Task: estimate the DFT-r2SCAN result for BiSc6O12 (R-3).
Answer: d ln M/d ln V 0.14 and bulk modulus under hydrostatic loading 156 GPa

Q: What does DFT-r2SCAN give for Ca3Y3MnS8 (R-3m)?
A: The d ln M/d ln V is 0.03 and the bulk modulus under hydrostatic loading is 68.1 GPa.

Task: estimate the DFT-r2SCAN result for Ni3Cu (Pmmm).
Answer: d ln M/d ln V 0.96 and bulk modulus under hydrostatic loading 203 GPa

Task: estimate the DFT-r2SCAN result for TiFeSi2 (Pbam).
Answer: d ln M/d ln V 3.43 and bulk modulus under hydrostatic loading 166 GPa